Simulation summary

With GGA-PBEsol, we obtain for BaLiNiF₆ (C2) an average nearest-neighbor distance at the 4-coordinate Li site of 2.009 angstrom.